Computed values

At the r2SCAN meta-GGA level, rhombohedral Ca<sub>4</sub>CdSnPb in No. 160 ((1+1) SL) shows a density of 4.462 g/cm^3, an average nearest-neighbour interatomic distance of 3.279 Å, a lattice parameter a of 5.404 Å, a cell parameter along the c axis of 26.42 Å, a mean separation ⟨d⟩ between tin and its 8 closest neighbors of 3.297 Å and a mean separation ⟨d⟩ between lead and its 8 closest neighbors of 3.318 Å. At the r2SCAN meta-GGA level, tetragonal Sc<sub>6</sub>In<sub>2</sub>CN in No. 123 ((2+2) SL) shows a density of 4.764 g/cm^3, an average nearest-neighbour interatomic distance of 2.434 Å, a lattice parameter a of 4.508 Å, a cell parameter along the c axis of 18.02 Å, a mean separation ⟨d⟩ between nitrogen and its 6 closest neighbors of 2.247 Å and a mean separation ⟨d⟩ between carbon and its 6 closest neighbors of 2.260 Å. At the r2SCAN meta-GGA level, tetragonal LaYN<sub>2</sub> in No. 129 ((2+2) SL) shows a density of 6.338 g/cm^3, an average nearest-neighbour interatomic distance of 2.431 Å, a lattice parameter a of 3.601 Å, a cell parameter along the c axis of 10.34 Å, a mean separation ⟨d⟩ between lanthanum and its 6 closest neighbors of 2.623 Å and a mean separation ⟨d⟩ between yttrium and its 6 closest neighbors of 2.497 Å. At the r2SCAN meta-GGA level, monoclinic MoTeSeF in No. 10 ((1+1) SL) (remark: doubtful: the cells may differ in a second way, such as a distortion that only some of them made, so their differences needn't come from the stated change) shows a density of 7.264 g/cm^3, an average nearest-neighbour interatomic distance of 2.531 Å, an average Te nearest-neighbor distance of 2.471 Å and an average Se nearest-neighbor distance of 2.531 Å.